Computed values

Ca4HfO6 in R-3c by DFT (r2SCAN) → shear modulus μ 47 GPa, Young's modulus of elasticity 122 GPa
Sr4PdSe3 in Pm-3m by r2SCAN+rVV10 → shear modulus μ 28 GPa, Young's modulus of elasticity 69 GPa
V3(PO4)2 in Pca21 by r2SCAN+U → shear modulus μ 55 GPa, Young's modulus of elasticity 141 GPa
Pt3 Sb2 in Ibam by DFT (r2SCAN) → shear modulus μ 25 GPa, Young's modulus of elasticity 70 GPa
Os1 Re3 Y1 Zr1 in P63mc by DFT (r2SCAN) → shear modulus μ 67 GPa, Young's modulus of elasticity 183 GPa
Al3 C10 N4 Si11 in P-4m2 by DFT-PBEsol → shear modulus μ 160 GPa, Young's modulus of elasticity 386 GPa
Fe3 Pd1 in Pm-3n by DFT (r2SCAN) → shear modulus μ 81 GPa, Young's modulus of elasticity 210 GPa
Y2CoSiI2 in R3m by DFT (r2SCAN) → shear modulus μ 13 GPa, Young's modulus of elasticity 33 GPa